First-principles data

According to r²SCAN molecular dynamics, the recoil ejection of AlF from the surface of initially bare Al(111), then modified (added F: 3.6 per nm²) (kick along the outward normal to the group AlF as a whole, which has 3 Al-Al and 2 Al-F bonds to the surface and whose Al lies 1.57 Å below the highest atom, 0.83 nm² cell at 0 K, one trajectory after a recoil of 5.645 eV) has a gain in potential energy (at 12.34 fs) of 1.07 eV, a gain in potential energy (at 24.54 fs) of 2.47 eV, a gain in potential energy (at 40.47 fs) of 3.41 eV, a gain in potential energy (at 69.89 fs) of 3.63 eV, a gain in potential energy (at 112.39 fs) of 3.45 eV and a gain in potential energy (at 167.96 fs) of 4.32 eV.
According to r²SCAN molecular dynamics, one impact of a neutral 25 eV Xe atom on clean Si(100)-p(2×2) with buckled dimers (incident along the normal, on a line that passes 1.79 Å from Si at the top and 0.84 Å from Si 1.4 Å below the top, slab at 0 K, depths below the host's highest atom, negative above it) (remark: one trajectory, not a mean) has a gain in potential energy (at 1.3 fs) of -0.01 eV, a gain in potential energy (at 11.6 fs) of 0.06 eV, a gain in potential energy (at 22.3 fs) of 0.38 eV, a gain in potential energy (at 33.2 fs) of 1.31 eV, a gain in potential energy (at 44.5 fs) of 3.06 eV and a gain in potential energy (at 56.5 fs) of 5.36 eV.
At the r²SCAN molecular dynamics level, one impact of a neutral 25 eV Ar atom on OH-covered a-HfO₂ (6.7 per nm²) (incident along the normal, on a line that passes 1.81 Å from H 0.8 Å below the top and 1.95 Å from O 1.2 Å below the top, slab at 0 K, depths below the host's highest atom, negative above it) (remark: the total energy wasn't well conserved; one trajectory, not a mean; a learned potential made the glass) shows a gain in potential energy (at 1.2 fs) of -0.01 eV, a gain in potential energy (at 7.1 fs) of 0.07 eV, a gain in potential energy (at 13 fs) of 0.51 eV, a gain in potential energy (at 19 fs) of 1.37 eV, a gain in potential energy (at 25.1 fs) of 1.71 eV and a gain in potential energy (at 31.2 fs) of 2.93 eV.
According to r²SCAN molecular dynamics, one impact of a neutral 25 eV Ar atom on a-SiO₂ (free OH areal density 1.4 nm⁻²) (incident along the normal, aimed at a point 0.1 Å from the highest Si atom, on a line that passes 1.28 Å from O at the top and 1.96 Å from H 0.1 Å above the top, slab at 0 K, depths below the host's highest atom, negative above it) (remark: the total energy wasn't well conserved; one trajectory, not a mean; a learned potential made the glass) has a gain in potential energy (at 502 fs) of 4.80 eV.